DFT results

Within GFN1-xTB (tight binding), SiC3 [#115] (remark: doubtful: the cell and its end members may not have kept one structure) is found to have a mixing energy relative to C and Si in the Fd-3m structure of 585.3 meV atom⁻¹.